{"formula": "orthorhombic-phase Hf0.5Zr0.5O2 layer contacted on both sides by W(001), with oxygen added at 6.0 atoms nm⁻²", "case": "O atom (bonded to 1 W at 2.05 Å and 2 Zr at 2.14 to 2.19 Å; 2.6 Å from the defect's centre; 2.0 Å into the orthorhombic Hf0.5Zr0.5O2 from the electrode's outer plane that the polarization points towards) at H on O's site (1.1 Å outside the electrode's outer plane that the polarization points towards) in a stack", "xc": "r2SCAN meta-GGA", "remark": "one small model of the interface; the stack has a lower, rebuilt form; includes a wider rearrangement of the stack", "oxygen net charge from Bader partitioning of the ground-state density [e]": -1.34, "electron gain on the core-hole atom in bands within about 1 eV of the Fermi level": -0.03}
{"formula": "hydroxylated anatase TiO2(001) surface (4.7 terminal OH/nm²)", "case": "surface O atom (bonded to 2 Ti, and to Ti of the adsorbate; 1.2 Å below the adsorbate-free surface's top heavy atom) beside the adsorbed product of the step O-H* + O-Ti(NMe2)3* → (O)2Ti(NMe2)2* + HNMe2 (earlier: Ti(NMe2)4 binds at O-H and loses NMe2 as HNMe2), adsorbed at an areal density of 0.78/nm²", "xc": "r2SCAN on r2SCAN+rVV10 geometries", "remark": "the real surface's full reconstruction is left out; the product may have lower forms", "atoms-in-molecules (AIM) charge on O in the ground state [e]": -1.16, "Bader charge on O in the core-hole state, including the charge of the hole [e]": -0.76}
{"formula": "monoclinic HfO2", "sg": "P21/c", "case": "F on O's site next to interstitial F, charge 0, on the O site with 3 Hf at 2.04 to 2.14 Å", "xc": "r2SCAN meta-GGA", "Bader effective charge of an individual O atom at a distance of 3.6 Å from the defect center [e]": -1.29, "Bader effective charge of an individual O atom at a distance of 4.5 Å from the defect center [e]": -1.34, "Bader effective charge of an individual Hf atom at a distance of 4.8 Å from the defect center [e]": 2.66}
{"formula": "amorphous SiO2 surface with OH at an areal density of 4.1 nm⁻²", "case": "surface O atom (bonded to H and Si, and to B of the adsorbate; donating an H bond to O; 0.2 Å below the adsorbate-free surface's top heavy atom) beside intact adsorbed BF3, adsorbed at an areal density of 0.69/nm²", "xc": "r2SCAN on r2SCAN+rVV10 geometries", "remark": "one small patch, and a learned potential made the glass; the surface is metastable, as it has a lower form; at best metastable, as a reacted form is lower", "atoms-in-molecules (AIM) charge on O in the ground state [e]": -1.54, "Bader charge on O in the core-hole state, including the charge of the hole [e]": -0.89}
{"formula": "bare amorphous InGaZnO4", "case": "surface O atom (bonded to 2 Zn, and to Cl of the adsorbate; 0.9 Å below the adsorbate-free surface's top heavy atom) beside reacted Cl2 (split into Cl (on Zn) and Cl (on O and Zn)), coverage 0.86 per nm²", "xc": "r2SCAN on r2SCAN+rVV10 geometries", "remark": "one small patch, and a learned potential made the glass; other products may be lower; less sure, as electrons probably drifted into a level that the hole pulls down", "Bader charge on O in the core-hole state, including the charge of the hole [e]": -0.56}
{"formula": "clean surface of Al2O3 in the amorphous phase", "case": "surface O atom (bonded to 2 Al, and to O of the adsorbate; level with the adsorbate-free surface's top heavy atom) beside adsorbed atomic O, adsorbed at an areal density of 0.90/nm²", "xc": "r2SCAN on r2SCAN+rVV10 geometries", "remark": "one small patch, and a learned potential made the glass", "atoms-in-molecules (AIM) charge on O in the ground state [e]": -0.96}
{"formula": "monoclinic gallium oxide", "case": "Sn–O defect pair (Sn_Ga–O_i), q = -1, sites: O (3 Ga at 1.84–1.94 Å) and Ga (6 O at 1.94–2.07 Å)", "xc": "r2SCAN meta-GGA", "Bader effective charge of an individual O atom at a distance of 1.2 Å from the defect center [e]": -1.29, "Bader effective charge of an individual O atom at a distance of 1.3 Å from the defect center [e]": -1.31, "Bader effective charge of an individual Ga atom at a distance of 1.9 Å from the defect center [e]": 1.95, "Bader effective charge of an individual Ga atom at a distance of 2.5 Å from the defect center [e]": 1.97, "Bader effective charge of an individual O atom at a distance of 2.6 Å from the defect center [e]": -1.32, "q_Bader(O) averaged over 3 atoms 2.7 Å from the defect center [e]": -1.30}
{"formula": "Mo(110)/a-Al2O3/Mo(110) MIM structure with 6.2 added oxygen atoms per nm²", "case": "O atom (bonded to 1 Si at 1.63 Å and 2 Al at 1.78 to 2.00 Å; bonded to the added Si; 3.3 Å into the amorphous Al2O3 from the electrode's outer plane) at Si on Al's site (2.9 Å into the amorphous Al2O3 from the electrode's outer plane) in a stack", "xc": "r2SCAN meta-GGA", "remark": "one small model of the interface; the stack has a lower, rebuilt form; includes a wider rearrangement of the stack", "oxygen net charge from Bader partitioning of the ground-state density [e]": -1.72, "electron gain on the core-hole atom in bands within about 1 eV of the Fermi level": 0.00}
{"formula": "monoclinic zirconia", "sg": "P21/c, #14", "case": "O–O defect pair (O_i–O_i), charge +2, atom: O with 2 O at 1.46 to 1.50 Å and 2 Zr at 2.31 to 2.55 Å, part of the defect", "xc": "r2SCAN meta-GGA", "QTAIM atomic charge of O in the ground state [e]": -0.17}
{"formula": "clean (001) face of TiSi2 in the C54 structure", "case": "O atom (bonded to 2 Si and Ti of the surface) of reacted O3 (split into 3 × O (on Si and Ti)), adsorbed at an areal density of 0.64/nm²", "xc": "r2SCAN on r2SCAN+rVV10 geometries", "remark": "the thin slab distorts; the surface is metastable, as it has a lower form; other products may be lower", "atoms-in-molecules (AIM) charge on O in the ground state [e]": -1.61, "Bader charge on O in the core-hole state, including the charge of the hole [e]": -0.99, "increase in the adsorbate's Bader electron population with the core hole (an overestimate of the charge transfer)": 0.41}
{"formula": "Ru(0001) (clean surface)", "case": "O atom (bonded to C and Si) of intact adsorbed Si(OEt)4, adsorbed at an areal density of 0.99/nm²", "xc": "r2SCAN on r2SCAN+rVV10 geometries", "remark": "the hole is probably overscreened in this small cell; a charge-transfer final state, so the main line may lie higher", "Bader charge on O in the core-hole state, including the charge of the hole [e]": -0.81, "increase in the adsorbate's Bader electron population with the core hole (an overestimate of the charge transfer)": 0.54}
{"formula": "Pd2Si", "sg": "P-62m", "case": "O migration by the interstitial mechanism, at the highest saddle for diffusion along [001], O next to 1 Si", "xc": "r2SCAN meta-GGA", "O Bader charge [e]": -1.39, "volume of the O atom's Bader basin [Å^3]": 10.4}